Computed values

| formula | system | method | remark | result |
|---|---|---|---|---|
| amorphous In2O3 | O atom (bonded to 4 In; 3.15 Å from the defect) at interstitial H (charge -1; as a hydroxyl; nearest metals In at 2.4 Å, In at 2.6 Å, In at 2.6 Å, In at 2.9 Å and In at 2.9 Å) | r2SCAN meta-GGA | not checked against measurements; a learned potential made the glass; it may ionize in a larger cell; metals trap two of the electrons, and in HSE06 such forms are almost never as stable as charge +1; includes a lasting rearrangement of the glass; without the cell's charged background, about 0.2 eV higher per unit of positive charge; with the core hole its sign may differ | O 1s binding energy shift without final-state effects, relative to the O average in the defect-free film 0.72 eV; ΔEB(O 1s, initial state) with respect to the same site in the defect-free cell -0.08 eV |
| 3C-SiC | Fe dopant on a Si site, 3C polytype, charge 0, spin 2, about C3v symmetry, nucleus: C with 3 Si at 1.88 to 1.90 Å and 1 Fe at 1.99 Å, 1.99 Å from the atom with the most spin | HSE06 hybrid DFT | may be spin-contaminated | carbon-13 contact hyperfine coupling -9.36 MHz; b(¹³C) (where A∥ = a + 2b) -5.16 MHz; local spin population from Voronoi analysis -0.205 electrons; Ns↑ − Ns↓ in the atom's PAW sphere -0.010 electrons; atomic p spin population ρp (PAW sphere) -0.128 electrons |
| reaction Rh(MeCp)(chd)* → Rh(cyclo[C(CH2)CHCHCHCH])(chd)* + H* on Rh(211) precovered with 7.3 CO per nm² | 1.78 nm² cell, chd: 1,3-cyclohexadiene | rev-vdW-DF2 | this method missed its lab check on clean surfaces' barriers; the barrier may be too high, as the path starts above the reactants' lowest state | activation barrier relative to the adsorbed reactant 0.35 eV; transition-state energy relative to the gas-phase reactant -2.04 eV; transition-state destabilisation relative to the clean surface, both energies referenced to the gas (positive = less stable) 0.64 eV |
| non-crystalline In–Ga–Zn oxide with [In]:[Ga]:[Zn] = 2:1:2 | Zn atom (bonded to 4 O at 1.91 to 2.00 Å) (the lower in coupling of 2 such), defect-free quenched configuration #5 | r²SCAN with semicore states | such values missed their lab check; a learned potential made the glass | ⁶⁷Zn quadrupole coupling constant (C_Q) -18.7 MHz |
| Cl_O defect in a-Ga-Zn-O (Ga/Zn = 1/1) | - | r2SCAN meta-GGA | a learned potential made the glass; not checked against measurements | standard deviation over sites of the Fermi level, counted upwards from the conduction band minimum, at which the ion takes two electrons and parts into a neutral O vacancy and a distant ion (charge +1) 0.36 eV |
| N2H4* → NH2NH* + H* on Ir(111) with 2.5 Me-amd per nm² | 1.61 nm² cell, Me-amd: N,N'-dimethylacetamidinate | optB88-vdW//rev-vdW-DF2 | not checked against measurements | ΔE of reaction with adsorbates at infinite separation -0.10 eV |
| inward hopping of S at the Si termination of IrSi(011) | a, b, c labelled so that b < a < c, 1.3 S atoms per square nanometre, from the lowest-energy site no deeper than 2.15 Å to the lowest-energy site between 2.15 and 4.3 Å deep | rev-vdW-DF2 + harmonic transition-state theory | not checked against measurements; metastable, as a structure with a displaced host atom lies over 1 eV lower; a whole plane shifted sideways, so it may depend on the slab's size | log₁₀(k/s⁻¹) at 200 °C 0.2; log₁₀(k/s⁻¹) at 300 °C 2.5; log₁₀(k/s⁻¹) at 400 °C 4.1 |
| clean Co(0001) | band of the Mo-O stretch of O bonded to two Co and Mo (one mode per cell) at the reacting site after the step MoO2Cl2 → MoO2Cl* + Cl*, A_cell = 0.8 nm² | r²SCAN+rVV10 | the product may have lower forms | avg. bond length (stretching bonds) 1.848 angstrom; interatomic force constant along the bond axis, from the Cartesian Hessian 19.6 eV/Å² |